HSE06 on r2SCAN geometries predicts that an In atom (bonded to 6 O; 2.57 Å from the defect) at interstitial H (charge +1; as a hydroxyl; nearest metals Zn at 2.3 Å, Zn at 2.4 Å, Zn at 2.5 Å, In at 2.6 Å and Zn at 2.7 Å) in amorphous indium zinc oxide with an atomic In:Zn ratio of 1:2 (remark: such values missed their lab check, which had only other elements; a learned potential made the glass; includes a lasting rearrangement of the glass) has a ¹¹⁵In quadrupolar coupling constant C_Q of -104 MHz.
r2SCAN predicts that N on O's site in amorphous Ga-Zn oxide (Ga:Zn = 5:1) (charge -1, as a nitride ion, with N bonded to Ga at 1.87 Å, Ga at 1.89 Å, Ga at 1.94 Å, Zn at 1.99 Å) (remark: a learned potential made the glass) has a largest harmonic vibrational wavenumber with only the defect atoms free to move of 776 cm-1 and an atoms-in-molecules (AIM) charge on that nitrogen atom of -1.63 e.
RPBE//rev-vdW-DF2 gives the reaction HCOOH* → HCOO* + H* on Rh(111) precovered with 3.0 PF3 per nm² (1.01 nm² cell) (remark: the clean surface's value is doubtful) a transition-state energy relative to that on the clean surface, both referenced to the gas phase of 0.15 eV.
HSE06 on r2SCAN geometries predicts that an O atom (bonded to 2 In and 1 Zn; 2.76 Å from the defect) at an O vacancy with one H 2.5 Å away (charge -1; as H on metal; the missing O was bonded to 3 In; the metals nearest to the vacant site are In at 1.9 Å, In at 2.2 Å, In at 2.4 Å, In at 2.5 Å and Ga at 3.6 Å) in amorphous In-Ga-Zn-O (In:Ga:Zn = 5:1:6) (remark: such values missed their lab check; a learned potential made the glass; it may ionize in a larger cell; metals trap two of the electrons, and in HSE06 such forms are almost never as stable as charge +1; includes a lasting rearrangement of the glass) has an oxygen-17 quadrupolar coupling C_Q of 5.54 MHz.